Simulation summary

| formula | symmetry | theory | remark | result |
|---|---|---|---|---|
| Ti(0001)/CaF2(111) interface | - | r2SCAN+rVV10 | this method failed a lab check: a work of adhesion's change between two substrates | work of separation 0.840 J/m²; work of adhesion (at most twice the metal's surface energy) 0.838 J/m²; contact angle 131 degrees |
| orthorhombic Cu3PSe4(010)/tetragonal CuPN2(110) interface | - | r2SCAN+rVV10 with HSE06 band edges | - | valence offset (film less substrate) 0.695 eV; conduction offset (film less substrate) -1.52 eV |
| tetragonal WO3(001) with a rhombohedral Y2C(10-14) overlayer | - | r2SCAN+rVV10 | - | shortest distance across 1.92 Å; interface dipole -3.35 eV |
| orthorhombic AgCd2GaS4(010) with an orthorhombic BaZnOS(001) overlayer | - | r2SCAN+rVV10 | - | work of separation 0.562 J/m²; shortest distance across 2.45 Å; interface dipole -0.324 eV |
| cubic SrS(100)/hexagonal MoTe2(0001) interface | - | r2SCAN+rVV10 with HSE06 band edges | - | valence offset (film less substrate) -0.267 eV; conduction offset (film less substrate) 1.94 eV |
| tetragonal CuInSe2(101) with an orthorhombic MgTe2O5(110) overlayer | - | r2SCAN+rVV10 | - | work of separation 0.542 J/m²; shortest distance across 2.18 Å; interface dipole -0.546 eV |
| P4/mmm TiAl(110) on Fm-3m BaO(100) | - | r2SCAN+rVV10 with HSE06 band edges | this method failed a lab check: a barrier's change between two metals on one substrate | electron barrier 0.0258 eV; hole barrier 3.20 eV |
| orthorhombic Cs2S(100) with a cubic ZrO2(110) overlayer | - | r2SCAN+rVV10 | - | work of separation 0.633 J/m²; shortest distance across 2.57 Å; interface dipole 1.88 eV |
| 1L MoS2 in contact with NiSi2(110) | - | r2SCAN+rVV10 with HSE06 band edges | this method failed a lab check: a barrier's change between two contacts, against spectra | electron barrier 0.704 eV; hole barrier 1.37 eV |
| cubic HfIr3(111) with a cubic LaPt2(111) overlayer | - | r2SCAN+rVV10 | - | work of separation 4.06 J/m²; shortest distance across 2.68 Å; contact potential -1.03 eV |
| hexagonal BeO(10-10) with a trigonal CaSb2O6(10-11) overlayer | - | r2SCAN+rVV10 | - | work of separation 0.890 J/m²; shortest distance across 1.62 Å; interface dipole 0.361 eV |
| P6/mmm ZrB2(11-20) on Fd-3m Gd2Sn2O7(110) | - | r2SCAN+rVV10 | this method failed a lab check: work of separation | work of separation 1.89 J/m² |
| cubic BaSnO3(110) with a cubic InP(110) overlayer | - | r2SCAN+rVV10 | - | work of separation 1.31 J/m²; shortest distance across 2.18 Å; interface dipole 0.896 eV |
| tetragonal BaO2(001) with a cubic PdCu3(100) overlayer | - | r2SCAN+rVV10 | this method failed a lab check: work of separation | work of separation 2.05 J/m² |
| cubic Cu(110) with a cubic YbHg(110) overlayer, lattice match 2 | - | r2SCAN+rVV10 | - | work of separation 2.72 J/m²; shortest distance across 2.67 Å; contact potential -1.07 eV |
| monoclinic BiScO3(010) with a cubic Ta(110) overlayer | - | r2SCAN+rVV10 | - | shortest distance across 2.03 Å; interface dipole 1.22 eV |
| Ba2TaO4 | I4/mmm | r²SCAN | the crystal is unstable | energy given off on taking up solid Cu 0.08 eV per Cu atom |
| YOI/PdS2 bilayer | - | r2SCAN+rVV10 | - | binding energy 12.5 meV/Å²; spacing 3.49 Å; interface dipole -0.0849 eV |
| InOBr/BiOBr bilayer | - | HSE06 with r2SCAN's spin-orbit shift | - | calculated lower sheet's gap 3.08 eV; calculated upper sheet's gap 3.65 eV |
| cubic LiBr(100) with an orthorhombic BaI2(100) overlayer | - | r2SCAN+rVV10 | - | work of separation 0.235 J/m²; shortest distance across 2.85 Å; interface dipole 0.633 eV |
| Ge3AsP2 | C2/m | DD-r2SCANH with spin-orbit coupling | - | excess of the least direct gap over the band gap by DD-r2SCANH 0.15 eV |
| tetragonal CdZnTe2(100) [zincblende (110)] with an orthorhombic SrTa2O6(100) overlayer, lattice match 2 | - | r2SCAN+rVV10 | - | work of separation 0.431 J/m²; shortest distance across 2.20 Å; interface dipole -0.884 eV |
| Im-3m Nb(110) on C2/c YNbO4(010) | - | r2SCAN+rVV10 | - | shortest distance across 2.13 Å; interface dipole 0.380 eV |
| trigonal La2O3(0001) with a hexagonal Zn(0001) overlayer | - | r2SCAN+rVV10 | - | shortest distance across 2.13 Å; interface dipole 1.22 eV |